Computed values

Q: What does r2SCAN with HSE06 band edges give for a Cu_La center in hexagonal lanthanum oxide (remark: not converged with the cell's size; less sure for a partly filled d or f shell; r2SCAN misplaces the host's 4f levels; the carriers may be the host's own; a charge may not be stable; the host's gap may be too narrow; this method missed its lab check)?
A: The transition level (4+/3+) above Ev is 0.39 eV and the transition level (4+/3+) below Ec is 4.90 eV.

Task: estimate the DFT-r2SCAN result for B at the Σ13 (320)[001] symmetric tilt grain boundary in fcc Cu (most stable site, one solute atom per 0.69 nm²).
Answer: closest B-Cu separation at the solute atom 2.07 Å, Q_Bader(B solute) -0.36 e and boron solute atomic volume from Voronoi analysis 8.3 Å³

Task: estimate the r2SCAN on HSE06 geometries result for Ga_Si-Au_Si in diamond cubic silicon (Fd-3m) (charge -1, spin 1/2, about Cs symmetry, nucleus: Si with 3 Si at 2.34 to 2.37 Å and 1 Ga at 2.39 Å, 4.49 Å from the atom with the most spin, mean of 2 alike).
Answer: Voronoi spin population of the atom 0.021 electrons

Q: What does DFT-r2SCAN give for an O atom (bonded to 3 Ga; 2.15 Å from the defect) at an O vacancy (charge +2; the missing O was bonded to 1 In and 2 Ga; nearest metals Ga at 2.4 Å, Ga at 2.6 Å, In at 2.6 Å, In at 3.0 Å and Ga at 3.1 Å) in amorphous In-Ga oxide (In:Ga = 1:5) (remark: not checked against measurements; a learned potential made the glass; includes a lasting rearrangement of the glass; without the cell's charged background, about 0.2 eV higher per unit of positive charge; with the core hole its sign may differ)?
A: The O 1s binding energy shift in the initial-state approximation, relative to the O mean in the pristine film is 0.76 eV and the defect-induced initial-state shift in the O 1s binding energy of the same atom is 0.59 eV.

Task: estimate the RPBE result for v_Ti-Pt_Ti in α-titanium (P6₃/mmc) (at the energy minimum of the migration path) (remark: a rival form or path lies close; the same calculation in PBEsol missed its lab check).
Answer: algebraically smallest eigenvalue of Pij, the elastic dipole tensor (positive if the crystal expands) -10.9 eV, second-largest principal component of the elastic dipole tensor (positive if the defect expands the lattice) -8.1 eV and largest principal value of the elastic dipole tensor (positive for lattice expansion) -4.3 eV

Q: What does r2SCAN+rVV10 give for one Pb atom on free-standing graphene with a divacancy whose 4 rim atoms are replaced by N and O in turn (remark: not checked against measurements)?
A: The through-sheet diffusion barrier from where the atom lands is 2.80 eV.

Q: What does DD-RSH-CAM give for Ge on Sb's site in Al8SbAs7 (F-43m) (an ordered alloy) (remark: may be too deep; this method missed its lab check)?
A: The acceptor level (0/-) above Ev is 0.44 eV and the acceptor level (0/-) below Ec is 1.35 eV.

Task: estimate the PBEsol ΔSCF on r2SCAN+rVV10 geometries result for an N atom (bonded to 2 H, and to Ti of the surface) of intact adsorbed NH2 on (111) surface of TiN with a full NH overlayer where the next nitrogen layer would lie (adsorption density 1.08 nm⁻²) (remark: its lab check passed, but had no case like this; an idealized termination; at best metastable, as a reacted form is lower; a bond of the surface opens; the hole is probably overscreened in this small cell).
Answer: BE(N 1s) relative to the Fermi edge with single-line experimental calibration 398.76 eV and binding energy offset of the nitrogen 1s photoemission peak from the substrate's own peak 1.33 eV

Q: What does r2SCAN+rVV10 give for a surface N atom (bonded to 5 Ta, and to W of the adsorbate; 0.5 Å below the adsorbate-free surface's top heavy atom) beside reacted W(NtBu)2(NMe2)2 (split into C10H24N3W (on N and Ta) and C2H6N (on Ta)) on distorted form of the adsorbate-free c-TaN(100) surface (adsorption density 0.65 nm⁻²) (remark: the thin slab distorts; the surface is metastable, as it has a lower form; other products may be lower)?
A: The smallest bond length d(N–Ta) is 2.08 Å, the longest N–Ta bond length is 2.27 Å and the distance from surface N to the bonded W atom of the adsorbate is 2.22 Å.

Task: estimate the r2SCAN+rVV10 on rescaled rev-vdW-DF2 geometries result for inward diffusion of F at the Al/Co-terminated CoAl(110) surface (the most weakly bound atom of an adsorbed layer of 10.3 F atoms/nm² (7 per cell), with the others left on the surface, from its most stable site on the surface to that 2.15 to 4.3 Å deep) (remark: not checked against measurements; the slab may have a lower magnetic state; magnetic, but relaxed without spin; metastable, as a structure with another adatom moved lies lower; the saddle leads to a state with another adatom moved).
Answer: ZPE-uncorrected overall barrier 4.41 eV

Q: What does rev-vdW-DF2 give for the reaction cyclo[CH(SiI₂)CHCHCHCH]* → cyclo[CH(SiI)CHCHCHCH]* + I* on Si-terminated ZrSi₂(021) (axes c < a < b) (remark: this method missed its lab check; the saddle is mainly another motion than the bond's breaking)?
A: The forward barrier Ea,fwd, referenced to the adsorbed reactant is 0.17 eV.

Q: What does DFT (LDA) give for Mg/W co-doped tetragonal Hf₀.₅Zr₀.₅O₂ (P42/nmc) with 6.25% Mg and 6.25% W on the cation sites (stress-free, Hf₁₄Zr₁₄Mg₂W₂O₆₄ SQS supercell, one configuration) (remark: not checked against measurements; the tetragonal cell is distorted, and is tetragonal only on average)?
A: The shortest cell edge in the pseudocubic setting is 5.011 Å, the intermediate axis length of the pseudocubic unit cell is 5.019 Å and the longest pseudocubic lattice parameter is 5.146 Å.

Q: What does optB88-vdW//rev-vdW-DF2 give for Al(C₂H₅)₃* + RuCl₂(CO)₃* → Al(C₂H₅)₃Cl* + RuCl(CO)₃* on RuAl(110) (Al/Ru termination) (remark: this method puts whole depositions too far uphill; a bond is so stretched that an adsorbate may be little more than its pieces)?
A: The reaction energy with each species adsorbed separately is 0.15 eV.

Q: What does r2SCAN+rVV10 with HSE06 band edges give for a Ge_Sb center in stibnite (antimony trisulfide) (substitutional on Wyckoff letter c (multiplicity 4), sulfur coordination number 5, mean neighbour distance 2.70 Å) (remark: this method missed its lab check)?
A: The transition level (+/-) above Ev is 0.68 eV and the transition level (+/-) below Ec is 1.15 eV.

Q: What does DFT-r2SCAN give for (001) cleavage with B occupying interstitial sites on the fracture plane in molybdenum disilicide (MoSi₂) (I4/mmm) (C11b, B areal density 2.44 atoms/nm², i.e. 1 per 4 primitive cells of the cleavage plane, no net charge, cleavage between layers separated by 1.33 Å, symmetric Si termination)?
A: The cohesive stress at a rigid separation of 2.2 Å is 4.35 GPa.

Task: estimate the DFT-r2SCAN result for a Sn_Ir center in iridium monosilicide (IrSi) (Pnma).
Answer: Sn Bader charge 0.75 e, atomic magnetic moment of tin 0 Bohr magnetons, relaxation volume 10.8 Å³, minimum Sn-Si distance 2.63 Å and minimum Sn-Ir distance 2.69 Å

Q: What does PBEsol on HSE06 geometries give for Cd_Ga-B_Ga in wurtzite gallium nitride (P6₃mc) (charge 0, spin 1/2, about C1 symmetry, nucleus: Ga with 4 N at 1.91 to 2.04 Å, 2.04 Å from the atom with the most spin) (remark: the isotropic part lacks core polarization)?
A: The ⁶⁹Ga isotropic hyperfine coupling is -49.6 MHz and the ⁶⁹Ga anisotropic hyperfine parameter b (A∥ = a + 2b) is -1.54 MHz.

Q: What does RPBE at r2SCAN's lattice give for Nᵢ-Sc_Al in wurtzite aluminum nitride (P6₃mc) (charge -3, Cs symmetry, local vibrational mode: the highest of 3, mostly of atoms other than the defect's N)?
A: The harmonic vibrational frequency (72-site supercell, single k-point) is 1052 1/cm.

Task: estimate the PBEsol ΔSCF on r2SCAN+rVV10 geometries result for a C atom (in C11H24HfN3; bonded to 3 H and N; one of 6 alike) of reacted HfCp(NMe2)3 (turned into C11H24HfN3 (with H from the slab, on O)) on Ge(100)-(2×1) with every dimer capped by one OH and one H, the OH groups aligned on one side of the row (adsorption density 0.78 nm⁻²) (remark: not checked against measurements; other products may be lower).
Answer: C 1s core-level shift relative to C bonded to 3 H and one N in gas-phase CpHf(NMe2)3 -0.70 eV

Q: What does LAK on r2SCAN geometries give for an O atom (bonded to 2 Ga and 1 Zn; 3.78 Å from the defect) at an O vacancy holding one H (charge +1; as H on metal; the missing O was bonded to 1 In, 1 Ga and 2 Zn; nearest metals Zn at 1.9 Å, Zn at 2.0 Å, Ga at 2.4 Å, In at 2.4 Å and Zn at 2.9 Å) in non-crystalline In–Ga–Zn oxide with [In]:[Ga]:[Zn] = 1:3:6 (remark: such values missed their lab check; a learned potential made the glass)?
A: The oxygen-17 quadrupolar coupling C_Q is 5.43 MHz.

Task: estimate the DFT-HSE06 result for C on Si's site near the interface of SiO2 on 4H-SiC(1-100) (1.3 Å into the 4H-SiC from interface 2, at a site bonded to 3 C + 1 O) (remark: one site in one model; one charge is only metastable; this method missed its lab check; includes rebonding).
Answer: E_opt(+1 → 0) above EV of 4H-SiC 1.43 eV, reorganization energy in the final charge state, q = +1 → 0 1.71 eV and ΔQ (+1/0) 3.3 amu^½ Å

Task: estimate the rev-vdW-DF2 result for the band of the O-H stretch of weakly hydrogen-bonded OH bonded to Hf (2 modes per cell) at the reacting site after the step Mo(CO)6 → Mo(CO)5* + CO on hydroxylated m-HfO₂(-111) surface (OH coverage: 2.3 nm⁻² terminal, 2.3 nm⁻² bridging) (1.3 nm² per periodic cell) (remark: the product may have lower forms).
Answer: bond length averaged over the stretching bonds 0.973 Å

Q: What does DFT-r2SCAN give for an unsupported (010) film with a thickness of 0.62 nm, made of titanium disilicide (TiSi₂) (Fddd) (a < b < c setting, 9 atomic layers, Si-terminated on both faces with the cut 0.72 Å above the next Ti layer, ordered O adlayer of 4.9 atoms/nm² on the top face, 300 K, current along [100], projected onto atomic spheres) (remark: very sensitive to the Fermi level)?
A: The proportion of the total ballistic conductance G_bal in the oxygen adlayer is 1.6 %, the layer-resolved ballistic conductance fraction (layer 1 from the top, Si plane) is 1.0 %, the layer-resolved ballistic conductance fraction (layer 2 from the top, Ti plane) is 16.8 %, the layer-resolved ballistic conductance fraction (layer 3 from the top, Si plane) is 1.7 %, the layer-resolved ballistic conductance fraction (layer 4 from the top, Si plane) is 2.9 % and the layer-resolved ballistic conductance fraction (layer 5 from the top, Ti plane) is 17.9 %.

Task: estimate the RPBE on r2SCAN geometries result for the recoil ejection of MgCl from the surface of MgO(100) with each replaced O exchanged for 2 Cl, 5.7 per nm², starting from the bare surface (outward normal recoil on the MgCl moiety as a whole, bridging ligands shared with neighbours included, surface coordination 5 Mg-Cl/1 Cl-Mg, Mg 1.42 Å down from the highest atom, 1.41 nm² surface cell, 0 K) (remark: not checked against measurements).
Answer: ΔE for removal of neutral MgCl to infinity (all atoms frozen) 6.21 eV

Task: estimate the ωB97M-V/SMD//B3LYP-D4 result for the second transition state (TS2) for breaking the Si-N bond of the Si3N4 model cluster Si(OH)₃-NHSiH₃ with OH⁻(aq) (no further explicit waters, etchant at 1 mol/L, associative path; at this point: Si-N breaks and H transfer).
Answer: Wiberg index of the scissile Si–N bond to the leaving group 0.22, IAO atomic charge at the Si centre 1.89 e and IAO charge q(N) of the leaving atom -1.25 e

Q: What does HSE06 on r2SCAN+rVV10 geometries give for polar orthorhombic (Pca21) Hf₀.₅Zr₀.₅O₂ with Lu on 6.25% of the cation sites and compensating vacancies on 1.56% of the O sites (epitaxially strained to the (111) plane of the polar phase at -2% biaxial strain, in its own lowest-energy orientation, single Hf₁₅Zr₁₅Lu₂O₆₃ SQS) (remark: not checked against measurements)?
A: The calculated band gap (counting any defect levels) is 4.90 eV.

Task: estimate the DFT-r2SCAN result for N-doped Pca2₁ HfO₂ with N substituting on 3.12% of the anion sublattice and compensating O vacancies on 1.56% of O sites (epitaxially matched to polar-phase (001) at -2% in-plane biaxial strain, oriented to minimize its own energy, Hf₃₂O₆₁N₂ cell) (remark: not checked against measurements).
Answer: energy referenced to the polar Pca21 film -26.5 meV per formula unit

Q: What does r2SCAN+rVV10 give for the reaction SiH(NMe2)3 → SiH(NMe2)2* + NMe2* (dissociative adsorption) on bare monoclinic ZrO₂(-111) (A_cell = 1.33 nm²) (remark: not checked against measurements)?
A: The energy of adsorption of the unreacted species (exothermic taken as negative) is -1.81 eV, the final-state energy referenced to the separated reactants is -1.98 eV and the reaction energy from the separated reactants to the product, at the best site found is -2.33 eV.

Task: estimate the PBEsol on r2SCAN geometries result for a Rh_Ni center in nickel monosilicide (NiSi) (Pnma) (remark: not checked against measurements).
Answer: solution energy of Rh relative to bulk Rh and bulk Ni -0.50 eV

Q: What does r2SCAN+rVV10 give for the reaction GeCl3* + H* → GeCl2* + HCl(g) (elimination from an adsorbed fragment; the group's Cl leaves with the other site's H) at neighbouring atoms of two dimers in one row (Ge-GeCl3 and Ge-H) on otherwise passivated Si(001)-(2×1):H surface (A_cell = 2.36 nm²) (remark: the path's product lies well above the lowest)?
A: The zero-point correction to the reaction energy to the separated products is -0.07 eV.

Task: estimate the r2SCAN ΔSCF on r2SCAN+rVV10 geometries result for a C atom (bonded to O and 2 C; one of 2 alike) of intact adsorbed acetylacetone (enol) on bare InP(110) (coverage 0.68 per nm²) (remark: not checked against measurements; less sure, as electrons probably drifted into a level that the hole pulls down).
Answer: C 1s core-level shift (CLS) vs. C bonded to O and 2 C in gas-phase Hacac (C–O 1.25 Å, C–C 1.43–1.50 Å) -0.98 eV and final-state (screening) part of the C 1s shift (relative to C bonded to O and 2 C in gaseous Hacac, C-O 1.25 Å, C-C 1.43 to 1.50 Å) -2.47 eV

Q: What does PBE0-D3(BJ)//ωB97X-D3(BJ) give for the gas-phase dissociative ionization e⁻ + HfI(NMe2)3 → HfI(NMe2)2 + NMe2⁺ (rearranged) + 2 e⁻ (remark: not checked against measurements)?
A: The 0 K thermochemical threshold energy is 10.01 eV.